DFT results

DFT-PBE run on Sr2HfZrO6 [P4/mcc] finished: E_f = -3.34 eV/atom
SCAN run on TiTaNbC₃ [P3̄m1], P3̄m1 ordered phase, 33% dissimilar pairs (remark: doubtful: it includes the strain energy of another functional's geometry) finished: E_f = -0.80 eV/atom
AM05 run on V₂TaMoSi₄ [Pmm2] (remark: doubtful: it includes the strain energy of another functional's geometry) finished: E_f = -0.39 eV/atom
SevenNet-0 (machine-learned potential) run on CaZnO₂ [P4̄m2] finished: E_f = -2.11 eV/atom
PW91 run on Pb₂CdSe₃ [P3̄m1] finished: E_f = -0.54 eV/atom
DFT-PBE run on HoNi₂Sn₂ [P4/nmm] finished: E_f = -0.47 eV/atom
DFT-PBE run on La₂RuAlO₆ [Fm3̄m] (remark: doubtful: it includes the strain energy of another functional's geometry) finished: E_f = -2.68 eV/atom
PET-OMAD-S (machine-learned potential) run on Y₃Si₂Cl [P3̄m1] finished: E_f = -1.03 eV/atom